Computed values

C on Si's site near the interface of nitrided SiO2 on the polar faces of 4H-SiC, 5.8 Å into the 4H-SiC from interface 1, the Si face, (0001), of 4H-SiC against nitrided SiO2 | HISS (remark: one site in one model; one charge is only metastable; the same calculation in HSE06 missed its lab check) | position of the +2/+1 charge transition level relative to the valence-band maximum of 4H-SiC -0.35 eV | position of the 0/-1 charge transition level relative to the valence-band maximum of 4H-SiC 3.78 eV | position of the 0/-2 charge transition level relative to the valence-band maximum of 4H-SiC 3.80 eV | position of the -1/-2 charge transition level relative to the valence-band maximum of 4H-SiC 3.82 eV